Simulation summary

| Compound | Symmetry | Case | Method | Remark | Result |
|---|---|---|---|---|---|
| Ni3Si4 | C2/m | (001) surface, 17.9 Å film | DFT-HSE06 | - | work function 4.47 eV |
| ScZrFeGe2 | C2/m, #12 | - | DFT-r2SCAN | - | volume 16.8 Å³/atom |
| Ti6CoCu | I4/mmm, #139 | - | DFT-PBEsol | - | bulk modulus 139 GPa |
| Sc4RhPd2In | R-3m, #166 | palladium-site gold, sublattice concentration 1/8 | DFT-r2SCAN | - | substitution energy 0.11 eV |
| ordered Sc0.5Al0.5N | R3m, #160 | neutral scandium monovacancy (site 1 of 2), supercell size: 32 atoms, reference: pure elements | DFT (LDA) | doubtful: it includes the strain energy of another functional's geometry | defect formation energy 10.04 eV |
| TiSi3C4 | Cm | - | optB88-vdW | doubtful: it includes the strain energy of another functional's geometry | energy of formation -0.18 eV/atom |
| LaRuFeSi2 | I-4m2, #119 | (100)-oriented surface, 8.2 Å slab | DFT-r2SCAN | - | calculated band gap 0.00 eV |
| IrPtSi | F-43m, #216 | silicon-site bismuth, sublattice concentration 1/8 | rev-vdW-DF2 | - | density of states within about 0.4 eV of the Fermi level 0.319 states/eV per atom |
| NbPtNi4 | F-43m, #216 | - | DFT-r2SCAN | - | volume 12.1 Å³/atom |
| LaMnRuP2 | I-4m2, #119 | neutral lanthanum monovacancy, periodic cell with 25 atoms | r²SCAN+SOC | - | density of states within about 0.4 eV of the Fermi level 0.716 states/eV per atom |
| AgAuCd4Ga2O8 | C2, #5 | - | SCAN+rVV10 | - | calculated band gap 0.00 eV |
| ZrTiSi | P31m, #157 | neutral silicon monovacancy (next to 6 Ti and 3 Zr), supercell size: 27 atoms, reference: pure elements | DFT-HSE06 | doubtful: it includes the strain energy of another functional's geometry | defect formation energy 4.70 eV |